Simulation summary

Task: estimate the r2SCAN meta-GGA result for Tl₂MnTe₂ (Ibam).
Answer: average spin moment per Mn atom including induced moments 4.84 Bohr magnetons

Task: estimate the r2SCAN meta-GGA result for VNiPd₄ (C2/m).
Answer: formation energy per atom -0.15 eV/atom

Q: What does r2SCAN meta-GGA give for Pd₁₂PtSb₃ (P4/mmm)?
A: The ε2 at 3 eV excluding the intraband (Drude) term is 12 and the ε2 at 5 eV excluding the intraband (Drude) term is 6.0.

Q: What does r2SCAN meta-GGA give for Ca4Zn (I4/mmm)?
A: The ωp is 4.12 eV, the rms band velocity at the Fermi level is 4.71 ×10⁵ m/s, the ρλ is 15.5 ×10⁻¹⁶ Ω m², the minimum plasma frequency is 3.92 eV, the ωp,max is 4.51 eV and the product of resistivity and electron mean free path along the most favourable axis is 13.3 ×10⁻¹⁶ Ω m².